Calculated properties

the reaction Ru(cymene)(tmm)* → Ru(CH2C(CH)CH2)(cymene)* + H* on Ru(0001) precovered with 7.5 O per nm², 1.59 nm² cell, cymene: p-cymene, tmm: trimethylenemethane
functional: harmonic transition-state theory on r2SCAN+rVV10//rev-vdW-DF2
remark: the same calculation in rev-vdW-DF2 missed its lab check on clean surfaces' barriers; may be too fast, as any rise to the separated fragments isn't counted
log10 of the forward rate coefficient in s⁻¹ at 200 °C: 8.9
log10 of the forward rate coefficient in s⁻¹ at 300 °C: 9.6
log10 of the forward rate coefficient in s⁻¹ at 400 °C: 10.1